DFT (r2SCAN) gives O interstitial near the amorphous HfO₂/amorphous InGaZnO₄ interface (a-InGaZnO₄, 1.1 Å from interface 1, neighbours 1 Hf + 1 O + 1 Zn at q = +2, 2 In + 1 Zn at q = -2) (remark: one site in one model; includes a wider rearrangement of the stack; the defect moves or rebonds away from this site; not converged with the cell's size; the same calculation in HSE06 missed its lab check) an effective correlation energy U for defect charge q = +1 of -0.18 eV, an effective correlation energy U for defect charge q = 0 of 0.14 eV and an effective correlation energy U for defect charge q = -1 of 0.35 eV.
DFT (r2SCAN) predicts that an O vacancy near the interface of amorphous La2O3 on amorphous SiO2 (2.9 Å into the amorphous La2O3 from interface 2, at a site bonded to 4 La) (remark: one site in one model; includes a wider rearrangement of the stack; the carrier is trapped on other atoms nearby; not converged with the cell's size; a lower structure may be missing; the same calculation in HSE06 missed its lab check) has an effective correlation energy U for defect charge q = +1 of 0.54 eV.
TASK predicts that a Ge monovacancy in the vicinity of the Si₀.₇₅Ge₀.₂₅(110)/SiO₂ interface with Si₀.₇₅Ge₀.₂₅ epitaxially strained to Si (2.9 Å from interface 1 on the Si₀.₇₅Ge₀.₂₅ side, at a site with 1 Ge and 3 Si nearest neighbours) (remark: one site in one model; not converged with the cell's size; the same calculation in HSE06 missed its lab check) has an effective correlation energy U for defect charge q = -1 of 0.35 eV.
hybrid DFT (HSE06) gives an O-vacancy defect near the Hf₀.₅Zr₀.₅O₂(100) (orthorhombic)/Al₂O₃ (amorphous) interface (2.8 Å from interface 2 on the o-Hf₀.₅Zr₀.₅O₂ side, site with 2 Hf and 2 Zr neighbours) (remark: one site in one model; this method missed its lab check) an effective correlation energy U for defect charge q = +1 of 0.10 eV, an effective correlation energy U for defect charge q = 0 of 1.25 eV and an effective correlation energy U for defect charge q = -1 of 0.29 eV.